Calculated properties

* In(101) on Si3N4(10−10) (α-silicon nitride structure): r2SCAN+rVV10 interfacial spacing d 2.47 Å
* interface between a-AlDyO₃ and GaN: r²SCAN (remark: a learned potential made the glass) density of the insulating layer 5.962 g/cc, ε_∞ of the gate dielectric 3.272
* tetragonal W₅Si₃(110) covered by orthorhombic Co₂Si(001): r2SCAN+rVV10 work per unit area to separate the interface into two free surfaces 4.55 J m-2, shortest interatomic distance across the interface 2.16 Å, junction contact potential 0.05 eV
* tetragonal ZnSnAs₂(110) covered by tetragonal ZnSnP₂(110): r2SCAN+rVV10 reversible work per unit area to separate the interface into two free surfaces 1.73 J m-2, shortest interatomic distance across the interface 2.37 Å, interfacial dipole step Δ_dip 0.10 eV